First-principles data

| crystal | space group | case | method | result | lab value |
|---|---|---|---|---|---|
| hexagonal Ti2RuAgAl2 | P-6m2, hexagonal | - | PBEsol | density ρ 6.543 g/cm3; average nearest-neighbor distance 2.518 angstrom; lattice constant a 4.435 angstrom; cell length c 5.343 angstrom; Ru-site bond length averaged over the 11 nearest neighbours 2.730 angstrom | - |
| cubic Ti6ZnSi | Pm-3, cubic | - | r2SCAN | density ρ 5.023 g/cm3; average nearest-neighbor distance 2.576 angstrom; lattice constant a 5.011 angstrom; Si-site bond length averaged over the 12 nearest neighbours 2.802 angstrom | - |
| RhCu2 | Immm | - | PBEsol | density ρ 10.43 g/cm3; average nearest-neighbor distance 2.568 angstrom; lattice constant a 2.585 angstrom; lattice constant b 3.618 angstrom; cell length c 7.833 angstrom; Rh-site bond length averaged over the 12 nearest neighbours 2.588 angstrom | - |
| monoclinic ordered Mg0.25Zn0.5Cd0.25S0.5Se0.5 | Pm, monoclinic | - | r2SCAN | density ρ 4.353 g/cm3; average nearest-neighbor distance 2.415 angstrom; lattice constant a 7.031 angstrom; lattice constant b 4.027 angstrom; cell length c 7.031 angstrom; angle between the a and c axes of the conventional cell 110.2 degrees | - |
| CsRbLi2Br2Cl2 | Amm2 | - | HSE06 | density ρ 3.061 g/cm3; average nearest-neighbor distance 2.711 angstrom; lattice constant a 7.807 angstrom; lattice constant b 4.216 angstrom; cell length c 15.26 angstrom; average distance between Br and its 2 nearest neighbours 2.531 angstrom | - |
| L10 FePt | P4/mmm, tetragonal | - | r2SCAN | density ρ 14.99 g/cm3; average nearest-neighbor distance 2.685 angstrom; lattice constant a 2.728 angstrom; cell length c 3.734 angstrom; Fe-site bond length averaged over the 12 nearest neighbours 2.699 angstrom | a = 2.719, c = 3.722 Å (CuAu type (L1_0), primitive tetragonal cell, c/a = 1.369); FePt (tetraferroplatinum, P4/mmm): density = 15.07 g/cm³ |
| LaY3Co4 | Imm2 | - | r2SCAN | density ρ 6.213 g/cm3; average nearest-neighbor distance 2.569 angstrom; lattice constant a 4.673 angstrom; lattice constant b 9.124 angstrom; cell length c 8.041 angstrom; average distance between La and its 6 nearest neighbours 2.948 angstrom | - |
| orthorhombic MgB2O4 | Cccm, orthorhombic | - | r2SCAN | density ρ 3.194 g/cm3; average nearest-neighbor distance 1.579 angstrom; lattice constant a 4.036 angstrom; lattice constant b 7.525 angstrom; cell length c 7.525 angstrom; Mg-site bond length averaged over the 8 nearest neighbours 2.270 angstrom | - |
| Cd2PCl2 | C2/m | - | r2SCAN | density ρ 4.446 g/cm3; average nearest-neighbor distance 2.443 angstrom; lattice constant a 8.865 angstrom; lattice constant b 7.978 angstrom; cell length c 7.660 angstrom; angle between the a and c axes of the conventional cell 115.7 degrees | - |
| tetragonal LuSbSe | I4/mmm, tetragonal | - | PBEsol | density ρ 8.780 g/cm3; average nearest-neighbor distance 2.833 angstrom; lattice constant a 4.051 angstrom; cell length c 17.32 angstrom; Lu-site bond length averaged over the 9 nearest neighbours 3.080 angstrom | - |
| rhombohedral SrLi6F8 | R-3, rhombohedral | - | r2SCAN | density ρ 2.961 g/cm3; average nearest-neighbor distance 1.904 angstrom; lattice constant a 8.194 angstrom; cell length c 8.137 angstrom; Li-site bond length averaged over the 7 nearest neighbours 2.284 angstrom | - |
| tetragonal K2CdSiS4 | I-42m, tetragonal | - | HSE06 | density ρ 2.919 g/cm3; average nearest-neighbor distance 2.472 angstrom; lattice constant a 7.775 angstrom; cell length c 6.531 angstrom; S-site bond length averaged over the 2 nearest neighbours 2.363 angstrom | - |
| tetragonal BaSr2La | P4/mmm, tetragonal | - | PBEsol | density ρ 3.885 g/cm3; average nearest-neighbor distance 3.911 angstrom; lattice constant a 4.363 angstrom; cell length c 10.14 angstrom; Sr-site bond length averaged over the 13 nearest neighbours 4.151 angstrom | - |
| K2SnWO6 | Fm-3m | - | r2SCAN | density ρ 6.228 g/cm3; average nearest-neighbor distance 2.119 angstrom; lattice constant a 7.981 angstrom; Sn-site bond length averaged over the 6 nearest neighbours 2.065 angstrom | - |
| cubic AlSe | Fm-3m, cubic | - | r2SCAN | density ρ 4.375 g/cm3; average nearest-neighbor distance 2.719 angstrom; lattice constant a 5.439 angstrom; Al-site bond length averaged over the 6 nearest neighbours 2.719 angstrom | - |
| orthorhombic ZrAlB4 | Pmma, orthorhombic | 2 + 2 superlattice | r2SCAN | density ρ 4.745 g/cm3; average nearest-neighbor distance 1.980 angstrom; lattice constant a 5.383 angstrom; lattice constant b 3.428 angstrom; cell length c 6.125 angstrom; average distance between Zr and its 12 nearest neighbours 2.488 angstrom | - |
| tetragonal HfNiGa | I4mm, tetragonal | - | r2SCAN | density ρ 11.21 g/cm3; average nearest-neighbor distance 2.579 angstrom; lattice constant a 3.027 angstrom; cell length c 9.928 angstrom; Hf-site bond length averaged over the 14 nearest neighbours 2.925 angstrom | - |
| monoclinic ordered In3AsSe1.5S0.5 | C2, monoclinic | - | PBEsol | density ρ 6.616 g/cm3; average nearest-neighbor distance 2.814 angstrom; lattice constant a 6.968 angstrom; lattice constant b 12.13 angstrom; cell length c 6.968 angstrom; angle between the a and c axes of the conventional cell 109.2 degrees | - |
| monoclinic PbHfO3 | Cm, monoclinic | - | PBEsol | density ρ 10.23 g/cm3; average nearest-neighbor distance 2.110 angstrom; lattice constant a 8.269 angstrom; lattice constant b 8.192 angstrom; cell length c 4.157 angstrom; angle between the a and c axes of the conventional cell 90.57 degrees | - |
| orthorhombic SnPtS4 | Imma, orthorhombic | - | r2SCAN | density ρ 5.495 g/cm3; average nearest-neighbor distance 2.426 angstrom; lattice constant a 7.147 angstrom; lattice constant b 7.355 angstrom; cell length c 10.16 angstrom; S-site bond length averaged over the 3 nearest neighbours 2.484 angstrom | - |
| orthorhombic Hf2Nb2CN3 | Pmmm, orthorhombic | - | r2SCAN | density ρ 10.90 g/cm3; average nearest-neighbor distance 2.215 angstrom; lattice constant a 3.170 angstrom; lattice constant b 4.509 angstrom; cell length c 6.359 angstrom; Nb-site bond length averaged over the 6 nearest neighbours 2.250 angstrom | - |
| Zr3Nb5Pd2 | Amm2 | - | PBEsol | density ρ 8.759 g/cm3; average nearest-neighbor distance 2.770 angstrom; lattice constant a 3.466 angstrom; lattice constant b 4.636 angstrom; cell length c 22.44 angstrom; average distance between Nb and its 14 nearest neighbours 3.066 angstrom | - |
| monoclinic Li2BaCdSb2 | C2/m, monoclinic | - | r2SCAN | density ρ 5.356 g/cm3; average nearest-neighbor distance 2.968 angstrom; lattice constant a 8.203 angstrom; lattice constant b 4.753 angstrom; cell length c 8.066 angstrom; angle between the a and c axes of the conventional cell 90.23 degrees | - |
| tetragonal LaSeO | I4/mmm, tetragonal | - | r2SCAN | density ρ 5.804 g/cm3; average nearest-neighbor distance 2.388 angstrom; lattice constant a 4.123 angstrom; cell length c 15.74 angstrom; avg. 1NN shell distance (Se site) 2.366 angstrom | - |